Simulation summary

CdC2N2S2 [C2/c] (in the CaC2N2S2 lattice) was studied in DFT (PBEsol) (remark: doubtful), where its directional harmonic mean hole mass ⟨1/mh*⟩⁻¹ equals 1.242 m_0.
SnGa4Te7 [Pc] was studied in DFT (r2SCAN), where its directional harmonic mean hole mass ⟨1/mh*⟩⁻¹ equals 0.460 m_0.